DFT (PBEsol) gives a 4-atom Rh cluster on Ru(0001) (unreacted with the surface) (remark: the same calculation in r2SCAN+rVV10 missed its lab check; a larger cell may hold a lower, longer shape) an energy of the heaped or upright form less the flat-lying form of 1.54 eV. rev-vdW-DF2 predicts that the Cu_6 cluster on α-cristobalite SiO2(101) with 4.9 Si-CH3 groups per nm² (no chemical reaction with the support) (remark: the same calculation in r2SCAN+rVV10 missed its lab check; a lower flat form between the capping groups may have been missed) has an energy of the heaped or upright form less the flat-lying form of -0.26 eV. rev-vdW-DF2 predicts that a 5-atom Ag cluster on bare α-Al2O3(0001) (unreacted with the surface) (remark: the same calculation in r2SCAN+rVV10 missed its lab check; the flat form isn't level) has an energy of the heaped or upright form less the flat-lying form of 0.27 eV. r²SCAN+rVV10 predicts that Co_2 on O-terminated TiN(111), O filling every site of the next N layer (no chemical reaction with the support) (remark: this method missed its lab check; its magnetic state differs between methods; an idealized termination) has an energy of the heaped or upright form less the flat-lying form of 0.73 eV. HSE06+D3(BJ)//r²SCAN+rVV10 gives 2-atom Mo cluster on clean Si(100), p(2×2) asymmetric-dimer reconstruction (no chemical reaction with the support) (remark: the same calculation in r2SCAN+rVV10 missed its lab check; may include a change of the surface itself; an atom lies within the surface; rests on an intact structure that is metastable against reacting with the surface; the program warned about an electronic state) an energy of the heaped or upright form less the flat-lying form of 1.14 eV. DFT (PBEsol) gives Ir_2/Gr (no chemical reaction with the support) (remark: the same calculation in r2SCAN+rVV10 missed its lab check) an energy of the heaped or upright form less the flat-lying form of -0.44 eV. DFT (PBEsol) gives Al ad-cluster of 6 atoms on Al(111) (no chemical reaction with the support) (remark: the same calculation in r2SCAN+rVV10 missed its lab check; a larger cell may hold a lower, longer shape) an energy of the heaped or upright form less the flat-lying form of 0.44 eV. r²SCAN+rVV10 gives Sn6 cluster adsorbed on monolayer MoS2 (no chemical reaction with the support) (remark: this method missed its lab check) an energy of the heaped or upright form less the flat-lying form of -1.23 eV. DFT (PBEsol) predicts that a 6-atom Zn cluster on monolayer WSe2 (unreacted with the surface) (remark: the same calculation in r2SCAN+rVV10 missed its lab check; a larger cell may hold a lower, longer shape) has an energy of the heaped or upright form less the flat-lying form of 0.24 eV. DFT (PBEsol) gives Co6 adsorbed on single-layer 1T-HfS2 (no chemical reaction with the support) (remark: the same calculation in r2SCAN+rVV10 missed its lab check; a larger cell may hold a lower, longer shape; rests on an intact structure that is metastable against reacting with the surface; the program warned about an electronic state; the flat form isn't level) an energy of the heaped or upright form less the flat-lying form of 0.12 eV. HSE06+D3(BJ)//r²SCAN+rVV10 predicts that Ni_4/MgO(100) (clean surface) (no chemical reaction with the support) (remark: the same calculation in r2SCAN+rVV10 missed its lab check; the program warned about an electronic state) has an energy of the heaped or upright form less the flat-lying form of 0.19 eV. RPBE predicts that the clean distorted cubic TaN(100) surface with an adsorbed Bi_3 cluster (no chemical reaction with the support) (remark: the same calculation in r2SCAN+rVV10 missed its lab check; a soft, vacancy-free slab, unlike the real crystal) has an energy of the heaped or upright form less the flat-lying form of 1.51 eV. r²SCAN+rVV10 predicts that Ru_6/TiC(100) (clean surface) (no chemical reaction with the support) (remark: this method missed its lab check) has an energy of the heaped or upright form less the flat-lying form of 1.80 eV.